Calculated properties

Calculations on an unsupported 6-cation-layer (010) slab cleaved from ferroelectric o-ZrO2 (Pca21) (bulk P along [001], H2O surface density of 4 per 27 Å² on each of the two faces) with one-shot HSE06 on r2SCAN+rVV10 orbitals and geometries (remark: the same calculation in r2SCAN+rVV10 missed its lab check) yield a surface energy (mean of both faces, relative to the crystal and free H2O at 0 K) of -0.60 J/m2 and an energy change from the bare film (per H2O taken up, negative if favorable) of -0.981 eV.

With r2SCAN on r2SCAN+rVV10 geometries, we obtain for an unsupported (111) nanosheet comprising 8 cationic layers of m-HfO2 (P21/c) (2 F in place of one O, substitution density 4 per 49 Å² on each surface) (remark: not checked against measurements) a surface energy (mean of both faces, relative to the crystal and free HF and H2O at 0 K) of -0.86 J/m2, an energy relative to the bulk monoclinic (P21/c) phase and free HF and H2O at 0 K of -163.2 meV per cation, an energy change from the bare film (per O replaced by 2 F, taking up HF and giving off H2O, negative if favorable) of -1.780 eV and a magnitude of the difference between its faces' vacuum levels of 0.00 eV.

Calculations on an unsupported (001) nanosheet comprising 6 cationic layers of m-Hf0.5Zr0.5O2 (P21/c) (2 H2O adsorbed on each side of the slab per 27 Å² cell, alternating Hf and Zr cation planes) with r2SCAN+rVV10 (remark: this method missed its lab check) yield a surface energy (mean of both faces, relative to the crystal and free H2O at 0 K) of -0.05 J/m2 and an energy change from the bare film (per H2O taken up, negative if favorable) of -1.635 eV.